compound	symmetry	functional	result
rhodochrosite (MnCO3)	R-3c	r2SCAN+U	Vzz at the Mn nucleus -1.33 ×10²¹ V/m²; Mn-site field-gradient asymmetry parameter 0.00; Mn quadrupolar coupling magnitude 10.6 MHz; maximum manganese nuclear quadrupole resonance (NQR) frequency 3.18 MHz; Vzz at the C nucleus 2.91 ×10²¹ V/m²; C-site field-gradient asymmetry parameter 0.00
cubic Cr-Ga compound Cr3Ga	Pm-3n	DFT (r2SCAN)	net magnetic moment μ 0.00 μB/atom
NaCa2Cl5	Cmcm	r2SCAN+rVV10	Ca quadrupolar coupling magnitude 0.914 MHz; maximum calcium nuclear quadrupole resonance (NQR) frequency 0.176 MHz
triclinic LiO12Te2V3	P-1	DFT (r2SCAN)	electron band mass 3.70 m₀